DFT results

We ran r2SCAN meta-GGA on tetragonal Zn4CuIr3 (space group I4/mmm) and found that its elastic constant C11 is 342 GPa, its elastic constant C12 is 93.5 GPa, its elastic constant C13 is 177 GPa, its elastic constant C33 is 253 GPa, its elastic constant C44 is 116 GPa and its elastic constant C66 is 38.9 GPa.
When tetragonal Mg5La4Ca (space group P4/mmm) is calculated with r2SCAN meta-GGA, the elastic constant C11 is 44.4 GPa, the elastic constant C12 is 28.8 GPa, the elastic constant C13 is 24.6 GPa, the elastic constant C33 is 40.7 GPa, the elastic constant C44 is 31.8 GPa and the elastic constant C66 is 36.7 GPa.
We ran r2SCAN meta-GGA on orthorhombic Ni2HfSc (space group Amm2) and found that its elastic constant C11 is 186 GPa, its elastic constant C12 is 103 GPa, its elastic constant C13 is 120 GPa, its elastic constant C22 is 150 GPa, its elastic constant C23 is 109 GPa and its elastic constant C33 is 187 GPa.
We ran r2SCAN meta-GGA on Tb5Au2Sb (space group I4/mcm) and found that its elastic constant C11 is 102 GPa, its elastic constant C12 is 52.4 GPa, its elastic constant C13 is 56.5 GPa, its elastic constant C33 is 90.1 GPa, its elastic constant C44 is 40.2 GPa and its elastic constant C66 is 20.0 GPa.